{"formula": "Si(110) surface with each topmost Si atom bonded to one H atom", "case": "etch step (*Si)(*SiH)2SiH + CF3(g) → (*Si)(*SiH)2Si• + CHF3(g) (CF3• taking H), 1.25 nm² cell", "xc": "HSE06-D3(BJ)//r²SCAN+rVV10 with a CCSD(T) cluster correction", "remark": "not checked against measurements", "adsorption energy ΔE_ads of the unreacted species (more negative = more strongly bound) [eV]": -0.14, "reaction energy ΔE_r (free reactants → free products) [eV]": -1.30, "adsorbed product complex energy with respect to the isolated reactants [eV]": -1.44, "desorption energy E_des of the volatile product [eV]": 0.14}
{"formula": "gallium zinc oxide (amorphous, 5 Ga per 1 Zn)", "case": "O atom (bonded to 3 Ga and 1 Zn; 2.80 Å from the defect) at an O vacancy (charge +2; the missing O was bonded to 1 Ga and 2 Zn; nearest metals Ga at 2.3 Å, Zn at 2.9 Å, Ga at 2.9 Å, Zn at 2.9 Å and Ga at 3.3 Å)", "xc": "r²SCAN", "remark": "not checked against measurements; a learned potential made the glass; without the cell's charged background, about 0.2 eV higher per unit of positive charge; with the core hole its sign may differ", "initial-state ΔBE(O 1s) vs. the O mean in the defect-free film [eV]": 0.15, "defect-induced initial-state shift in the O 1s binding energy of the same atom [eV]": 0.24}
{"formula": "Pca2_1 Hf₀.₅Zr₀.₅O₂(111) ferroelectric capacitor with Ag(111) electrodes under short-circuit boundary conditions", "case": "6 cation planes thick, ordered alloy, fcc Ag strained to fit the film, abrupt single-domain model, polarization counted from cubic fluorite", "xc": "TASK on r²SCAN+rVV10 geometries", "remark": "not checked against measurements; the electrode is strained by up to 6.6%; an electrode reconstructed", "out-of-plane E-field in the film (negative if depolarizing) [MV/cm]": -5.2}
{"formula": "gas-phase ion-pair formation e⁻ + TaCl3(OMe) → TaCl2(OMe)⁺ + Cl⁻ + e⁻", "xc": "PBE0-D3(BJ)//ωB97X-D3(BJ)", "remark": "not checked against measurements", "thermodynamic threshold (T = 0 K) [eV]": 7.64}
{"formula": "graphite (0001)", "case": "one impact of a neutral 5 eV Ar atom, incident at 45° from the normal, on a line that passes 1.90 Å from C at the top and 1.47 Å from C at the top, slab at 0 K, depths below the host's highest atom, negative above it", "xc": "r²SCAN molecular dynamics", "remark": "the total energy wasn't well conserved; one trajectory, not a mean", "potential energy change ΔV at 80.6 fs along the trajectory [eV]": 1.51, "potential energy change ΔV at 98.8 fs along the trajectory [eV]": 1.26, "potential energy change ΔV at 117 fs along the trajectory [eV]": 1.34, "potential energy change ΔV at 135.2 fs along the trajectory [eV]": 1.25, "potential energy change ΔV at 153.3 fs along the trajectory [eV]": 1.04, "potential energy change ΔV at 194.9 fs along the trajectory [eV]": 0.52}
{"formula": "3C-SiC", "sg": "F-43m", "case": "Sc on C's site, charge +3, Sc relaxed off the site, like an interstitial beside a vacancy", "xc": "r²SCAN", "Sc–Si distance for the 2 nearest Si atoms among the neighbors of Sc and of its initial site [angstrom]": 2.30, "Sc–C distance for the 4 nearest C atoms among the neighbors of Sc and of its initial site [angstrom]": 2.48, "distance r(Sc–Si) to the 3rd–4th nearest Si (counting atoms neighbouring Sc or its initial position) [angstrom]": 2.76}
{"formula": "gas-phase silylation Pt(acac)2 + SiH4 → Pt(SiH3)(acac) + Hacac", "case": "Hacac: acetylacetone (enol), acac: acetylacetonate", "xc": "ωB97X-D3(BJ)", "remark": "a species has a lower, rearranged form", "ΔS_rxn at 298 K and 1 bar [J/(mol K)]": 84.1, "vibrational zero-point term in Δ_rH [kJ mol⁻¹]": -0.6}
{"formula": "clean W(110) surface", "case": "tetrakis(ethylmethylamido)hafnium adsorbed on a full inhibitor layer of ethanol (bound by EtOH → C2H5O* + ½ H2; 6.7 per nm²), less one molecule per cell,, 1.48 nm² cell, gas at 10 Pa", "xc": "transition-state theory on r²SCAN+rVV10", "remark": "not checked against measurements; the reference layer relaxed to a lower form; with estimated vibrations", "log10 of the equilibrium fractional coverage of the molecular (non-dissociated) precursor state at 250 °C, ignoring its reactions": -9.4}
{"formula": "BPSG with an atomic ratio B:P:Si = 3:2:14 (modeled as Si₂₈B₆P₄O₇₅)", "case": "reaction B-O + NH3 → B-NH2 + H-O of one molecule with one B-O bond, at one 1.36 Å bond picked as typical, with the attacked B bonded to 3 O, and the leaving O to 1 B and 1 Si at an angle of 127° to the bond, in the product", "xc": "r²SCAN+rVV10", "remark": "the glass is a bond-switching model", "B–O distance (attacked atom to leaving atom) [angstrom]": 3.20, "d(B–N) between the attacked atom and the N from the molecule [angstrom]": 1.39, "r(N_mol···H_transferred) [angstrom]": 3.69, "distance of the transferred hydrogen atom from the leaving oxygen atom [angstrom]": 0.97}
{"formula": "isolated system of one neutral chlorine atom and one neutral iridium atom", "case": "lowest electronic state found, head-on collision, by centre-of-mass energy", "xc": "scalar-relativistic PBE0", "remark": "not checked against measurements", "classical turning point at 300 eV [angstrom]": 0.832, "classical turning point at 1000 eV [angstrom]": 0.599, "classical turning point at 3000 eV [angstrom]": 0.4229}
{"formula": "non-crystalline SiO₂ with 4.1 surface OH groups per square nanometer", "case": "reaction Mo(CO)6 → Mo(CO)5* + CO at a full inhibitor layer of (dimethylamino)trimethylsilane (bound by SiMe3(NMe2) + H* → SiC3H9* + C2H7N; 2.8 per nm²), less one molecule per cell,, 1.45 nm² cell", "xc": "optB88-vdW//r²SCAN+rVV10", "remark": "not checked against measurements; one patch of a glass that a learned potential made; the slab has a lower form", "E_TS relative to the separated reactants [eV]": 0.56, "activation barrier relative to the adsorbed state [eV]": 1.36, "change in transition-state energy due to the inhibitor (inhibited − uninhibited, most favorable site on each) [eV]": 0.42, "reaction energy before product desorption, relative to the separated reactants [eV]": 0.30, "net reaction energy with reactants and products at infinite separation [eV]": 0.54}
{"formula": "Al on the Si site at the (113) twin boundary in C54 TiSi₂", "case": "most stable site, one solute atom per 0.72 nm², with a the shortest axis and c the longest", "xc": "r²SCAN", "distance between the aluminum solute and its closest silicon neighbor [angstrom]": 2.68, "distance between the aluminum solute and its closest titanium neighbor [angstrom]": 2.80, "Q_Bader(Al solute) [e]": 0.94, "volume of the Voronoi polyhedron around the Al solute [Å3]": 16.1}